Computed values

At the AM05 level, Cd₂YPO₆ in R3̄ (remark: doubtful: it includes the strain energy of another functional's geometry) shows an E_form of -1.95 eV atom⁻¹.
At the PET-OMat-S (machine-learned potential) level, CdAu2Ag6Zn3 in C2/m shows an E_form of -0.09 eV atom⁻¹.